C6H4CuN6O2 (P21/m) | r²SCAN+rVV10 | magnetic moment per atom 0.0 Bohr magnetons per atom
Fr2IrCl6 (Fm-3m) | r²SCAN+rVV10 | magnetic moment per atom 0.0 Bohr magnetons per atom